Computed values

Q: What does DFT-HSE06 give for a pair made of a vacant O site and a vacant Y site (Va_O–Va_Y) in cubic yttria (charge 0, spin 1/2, on the Y site with 6 O at a mean 2.28 Å, about C1 symmetry, nucleus: O with 3 Y at 2.12 to 2.22 Å, 3.28 Å from the atom with the most spin) (remark: this charge is never the stable one; the sign means little, as η is near 1)?
A: The ¹⁷O C_Q is -1.39 MHz and the EFG asymmetry (V_xx − V_yy)/V_zz is 0.93.

Q: What does DFT-PBEsol give for the band of the Si-O stretch of OH bonded to Si (mixed with the bend of OH bonded to Si; motion of the slab's own bonds; the higher in wavenumber of 2 such; 2 modes per cell) at the reacting site before the step O-H* + MoO2Cl2 → O-MoO2Cl* + HCl on Si0.5Ge0.5(100), with OH on each dimer's Si and H on its Ge, on alternate sides of the row (1.2 nm² cell) (remark: not checked against measurements; one random arrangement of the alloy)?
A: The I_IR per cell (E ⊥ surface) is 1.5 km/mol.

Task: estimate the TASK on r2SCAN+rVV10 geometries result for a short-circuited TiN(111)/ZrO2(001)/TiN(111) capacitor with a polar Pca2_1 film and Ti-terminated electrodes (8 cation planes thick, rock-salt TiN strained to fit the film, abrupt single-domain model, polarization counted from cubic fluorite, with 1/2 H added for each outermost cation at its top interface) (remark: not checked against measurements; a band edge is near the Fermi level in r2SCAN+rVV10, so carriers may spill into the film; electrons in the film probably pin an interface's barrier).
Answer: difference in average electron barrier height of the two interfaces (polarization up minus down) 0.45 eV

Task: estimate the DFT-PBEsol result for a 5-atom Pd cluster on bare cubic TaN(100), distorted (unreacted with the surface) (remark: the same calculation in r2SCAN+rVV10 missed its lab check; rests on an intact structure that is metastable against reacting with the surface; a soft, vacancy-free slab, unlike the real crystal).
Answer: heaped or upright minus flat-lying energy difference 0.15 eV

Q: What does DFT-r2SCAN give for 4H-SiC (P63mc) with Cd on 2.78% of the C sites (1.3×10²¹ cm⁻³) (periodic array of neutral dopants, site beside 4 Si (hexagonal), at the undoped r2SCAN lattice, site symmetry 3m, no spin-orbit coupling) (remark: not checked against measurements; another form is close in energy, and other methods may prefer it)?
A: The theoretical Ē_IB − E_VBM of the lowest in-gap impurity band is 1.65 eV, the theoretical lower band edge of the lowest impurity band inside the band gap above the valence-band top is 1.52 eV, the theoretical upper band edge of the lowest dopant band within the bandgap, referenced to the VBM is 1.72 eV, the occupation of the lowest dopant-induced band in the gap is 100 %, the Cd contribution to the lowest impurity band within the band gap is 29 % and the share on Cd's neighbours of the lowest impurity band in the gap is 29 %.

Q: What does DFT-HSE06 give for a pair made of substitutional Al on the Zn site and substitutional Cu on the Zn site (Al_Zn–Cu_Zn) in wurtzite zinc(II) oxide [P63mc] (charge +1, spin 1/2, about Cs symmetry, nucleus: Zn with 4 O at 1.97 to 1.99 Å, 3.18 Å from the atom with the most spin, mean of 2 alike) (remark: the isotropic part lacks core polarization)?
A: The ⁶⁷Zn HFC tensor eigenvalue of least magnitude is -1.35 MHz, the ⁶⁷Zn HFC tensor eigenvalue of intermediate magnitude is -1.53 MHz and the ⁶⁷Zn HFC tensor eigenvalue of greatest magnitude is -2.00 MHz.

Q: What does r2SCAN on HSE06 geometries give for substitutional Sc (Sc_C) in diamond (carbon) (charge 0, spin 1/2, about Cs symmetry, nucleus: C with 4 C at 1.52 to 1.54 Å, 3.63 Å from the atom with the most spin, mean of 2 alike) (remark: in a test radical the isotropic part was over 25% off the all-electron value)?
A: The isotropic ¹³C hyperfine coupling constant is 7.95 MHz and the b(¹³C) (where A∥ = a + 2b) is 1.25 MHz.

Task: estimate the ωB97M-V//r2SCAN+rVV10 result for the etch reaction ZrF4(s) + 2 H2O(g) → ZrF2(OH)2(g) + 2 HF(g) of bulk ZrF4 crystal [C2/c] (remark: only r2SCAN+rVV10 has a lab check's verdict).
Answer: overall reaction energy, normalized per atom removed 3.62 eV

Task: estimate the harmonic transition-state theory on RPBE//rev-vdW-DF2 result for the reaction Co(tmeda)Cl2* → Co(tmeda)Cl* + Cl* on Co/Si-terminated CoSi(100) precovered with 3.8 I per nm² (1.56 nm² cell, tmeda: tetramethylethylenediamine) (remark: the search may have missed a lower arrangement of the layer; any barrier to entering the layer is left out; may be too fast, as any rise to the separated fragments isn't counted).
Answer: log10(s_r) at 300 °C, with s_r the reactive sticking coefficient without blocking by the layer -13.7

Task: estimate the LC-ωPBE-D3(BJ)/SMD//B3LYP-D4 result for the aqueous-phase hydrolysis of the In-N linkage by water in the In(NH2)2(NH3)-NHIn(NH2)2(NH3) cluster representing InN (extra explicit H2O: 3, medium: pure water, reaction: hydrolysis) (remark: this method missed its lab check; the change with temperature is unreliable; the metal has fewer neighbors than in many solids, so may react far more easily than its film; the metal may hold too few waters; ωB97M-V's barriers on metals are below measured ones; forms with a further bridge, which can be much lower, were left out).
Answer: log10(k_Eyring/s⁻¹) per bond at 80 °C in pure water 6.3 and log10(k_Eyring/s⁻¹) per bond at 160 °C in pure water 7.5

Q: What does r2SCAN ΔSCF on r2SCAN+rVV10 geometries give for a surface Hf atom (bonded to 4 O, and to O and F of the adsorbate; 0.8 Å below the adsorbate-free surface's top heavy atom) beside intact adsorbed hexafluoroacetylacetone (enol) on pristine monoclinic HfO2(001) (surface concentration Γ = 0.95 nm⁻²) (remark: its lab check passed, but had no case like this; the surface is metastable, as it has a lower form; at best metastable, as a reacted form is lower; a bond of the surface opens; less sure for a transition metal in a compound)?
A: The Hf 4f7/2 relative binding energy (substrate line set to zero) is 0.32 eV, the initial-state Hf 4f7/2 chemical shift referenced to the substrate signal is 0.10 eV and the screening component of the substrate-referenced hafnium 4f7/2 binding-energy shift is 0.22 eV.

Q: What does DFT-PBEsol give for Al at an interstitial site (Al_i) in rock-salt magnesia (defect charge of +1)?
A: The d(Al–O) for the 3 closest O atoms is 1.80 Å, the longitudinal force constant Φ_L(Al–O) for the 3 O atoms nearest to Al is 12.3 eV/Å², the minimum aluminum–magnesium separation r_min is 2.21 Å and the spring constant for stretching between aluminum and the closest magnesium atom is 15.1 eV/Å².

Q: What does DFT-r2SCAN give for Mo on Ge's site in rutile GeO2 [P42/mnm] (net spin 1 μB at charge +1 and 2 μB at charge 0) (remark: such energies were too low in their lab check)?
A: The vertical photoionization energy for electron emission from charge state 0 is 1.49 eV and the vertical luminescence energy for valence-band hole capture, initial defect charge 0 is 1.02 eV.

Q: What does r2SCAN with half a core hole give for an O atom (neighbours Zn at 1.91 Å (which has 4 O), In at 2.09 Å (6 O), In at 2.18 Å (6 O), In at 2.64 Å (5 O)) in amorphous InZnO_x (In/Zn = 2/1) (defect-free, melt-quenched sample 6, broadened by 1 eV, energy scale aligned to the experimental peak of ZnO) (remark: such values missed their lab check; a learned potential made the glass)?
A: The O K-edge absorption onset at a cross section of 0.25 Mb is 531.59 eV, the absorption-weighted mean photon energy ⟨E⟩ at the O K edge from 528 to 548 eV is 538.20 eV, the energy position of peak 1 of 2 in the O K-edge X-ray absorption near-edge structure is 534.6 eV and the E_peak (O K-edge XAS, 2nd of 2 peaks) is 538.9 eV.

Task: estimate the HSE06-D3(BJ)//r2SCAN+rVV10 result for the etch step *AlBr + *O + HBr(g) → *AlBr-Br + *O-H (HBr splitting its H-Br bond; once the site has reacted with 1 HBr) on clean alpha-Al2O3 (0001) (cell area 1.37 nm²).
Answer: theoretical HOMO–LUMO gap of the thin slab before the step, including surface states 5.66 eV, E_HOMO (slab, before reaction, vs. vacuum) -7.54 eV and position of the slab's lowest empty level prior to reaction, with the vacuum level set to zero -1.89 eV

Task: estimate the RPBE//rev-vdW-DF2 result for the reaction Ru(dmpd)2* → Ru(CH3C(CH)CHC(CH2)CH3)(dmpd)* + H* on Ru(0001) precovered with 1.3 dmpd per nm² (1.59 nm² cell, dmpd: 2,4-dimethylpentadienyl) (remark: any barrier to entering the layer is left out).
Answer: transition-state energy relative to the gas-phase reactant 2.26 eV

Q: What does DFT-r2SCAN give for Si substituting for Ru in amorphous Ru46W28N26 (site-averaged) (remark: not checked against measurements; a learned potential made the glass; some hops differ from the host atom's; only 1 site gave a value; sites were chosen for an easy hop of the host's atom)?
A: The impurity–vacancy binding energy with a neighboring V_Ru (positive values mean attraction) is 0.26 eV and the activation energy offset from ruthenium self-diffusion by vacancy hopping (migration energy difference minus vacancy binding energy) is -1.18 eV.

Q: What does r2SCAN molecular dynamics give for a recoiling O atom in InGaZnO4 (layered, Ga/Zn-ordered structure, axes b < a < c, bonded to 1 Ga and 3 In, 182-atom cell at 0 K, kicked along [-0.93 1 -0.13], 51° from pointing at a bonded neighbour, on a line that passes 0.7 Å from the O atom 3.3 Å ahead, one trajectory after a recoil of 20.6 eV)?
A: The number of gallium vacancies remaining is 0.00, the number of indium vacancies remaining is 0.00, the number of oxygen vacancies remaining is 1, the number of zinc vacancies remaining is 0.00, the number of displaced atoms remaining (interstitial, off-site or antisite) is 1 and the number of atoms relocated to another lattice site of their own species is 0.00.

Task: estimate the result of a collision-limit estimate on ωB97M-V//PBE0-D3(BJ) for the gas-phase reaction [Cu(iPr-amd)]2 → 2 Cu(iPr-amd) (iPr-amd: N,N'-diisopropylacetamidinato) (remark: not checked against measurements; the functionals disagree widely).
Answer: log10 of the upper limit to the high-pressure-limit rate constant (s⁻¹) at 200 °C -21.8, log10 of the upper limit to the high-pressure-limit rate constant (s⁻¹) at 300 °C -14.2 and log10 of the upper limit to the high-pressure-limit rate constant (s⁻¹) at 400 °C -8.9

Q: What does r2SCAN+rVV10 give for polar orthorhombic (Pca21) HfO2 with Sr on 6.25% of the cation sites and Ta on 12.5% of the cation sites (stress-free, one quasi-random Hf26Ta4Sr2O64 cell, single domain, axis 1 the long one and 3 along the polarization as counted from fluorite) (remark: not checked against measurements)?
A: The piezo coefficient d33 is -0.9 pm/V, the piezo coefficient d31 is -4.7 pm/V, the piezo coefficient d32 is -2.3 pm/V, the piezo coefficient d15 is -2.2 pm/V, the piezo coefficient d24 is 9.1 pm/V and the effective thin-film piezoelectric constant d33,f, clamped in plane, along c is -2.97 pm/V.

Task: estimate the DFT-r2SCAN result for an H atom (neighbours Ga at 1.53 Å (which has 3 O); nearest O at 2.59 and 2.81 Å) at an O vacancy with one H 2.5 Å away (charge -1; as H on metal; the missing O was bonded to 2 Ga and 1 Zn; the metals nearest to the vacant site are Ga at 1.4 Å, Zn at 1.6 Å, Ga at 2.9 Å, Ga at 3.4 Å and Zn at 3.4 Å) in amorphous In-Ga-Zn-O (In:Ga:Zn = 2:3:1) (remark: such values missed their lab check, which had only other elements; a learned potential made the glass; metals trap two of the electrons, and in HSE06 such forms are almost never as stable as charge +1).
Answer: quadrupolar coupling C_Q(²H) 0.083 MHz and electric-field-gradient (EFG) asymmetry η 0.04

Task: estimate the RPBE on r2SCAN geometries result for Bi on Mo's site in MoSi2 [I4/mmm] (rich limits set by the pure elements or spontaneous vacancies, ignoring other compounds) (remark: not checked against measurements; may not be converged with the cell's size).
Answer: Bi impurity formation energy in the Mo-rich limit, referenced to bulk Bi 7.67 eV and Bi impurity formation energy in the Si-rich limit, referenced to bulk Bi 6.29 eV

Q: What does r2SCAN+rVV10 give for antipolar orthorhombic HfO2 (Pbca) with 12.5 cat.% Gd, 6.25 cat.% Si and charge-compensating oxygen vacancies (3.12% of O sites) (cell and ions relaxed to zero stress, single Hf26Gd4Si2O62 SQS cell) (remark: not checked against measurements)?
A: The pseudocubic short-axis length is 5.035 Å, the intermediate-length cell edge in the pseudocubic setting is 5.064 Å and the maximum pseudocubic lattice parameter is 5.272 Å.

Q: What does rev-vdW-DF2 give for an ordered monolayer of the thiol C11H24OS (R-SH → RS* + H*, R = 11-hydroxyundecyl, H* on a surface anion) on adsorbate-free GaN(10-10) (surface density 4.06 molecules per nm², 2 in each cell)?
A: The tail gauche bond count is 0 per cell, the average number of bonds to the surface is 1.5 per molecule and the mean bonding distance between sulfur in the molecule and gallium in the surface is 2.43 Å.